Simulation summary

MACE-MPA-0 (machine-learned potential) run on ordered Ge0.6Si0.4 (space group No. 160) finished: formation energy from the elements = 0.02 eV/atom